ScAl6GaN8 [P3m1] by r2SCAN → electron effective mass m* 1.04 mₑ